Simulation summary

## one-monolayer-thick SnS nanosheet adopting the SnS structure type, at +2% biaxial strain, uniform polarization reversal at fixed lattice
HSE06 on r2SCAN+rVV10 geometries results
remark: not checked against measurements; not at this method's own saddle
polarization switching barrier: 116.91 meV per 4-atom cell

## Ge(100)-(2×1), with one OH and one H on each dimer, and every OH on the same side of the row, band of the symmetric N-C stretch of CH3 bonded to N (mixed with the rock of CH3 bonded to N; 3 modes per cell) at the reacting site after the step O-H* + Hf(NMe2)4 → O-Hf(NMe2)3* + HNMe2, 1.3 nm² cell
PBEsol results
remark: the product may have lower forms
intensity-weighted average harmonic wavenumber: 954 1/cm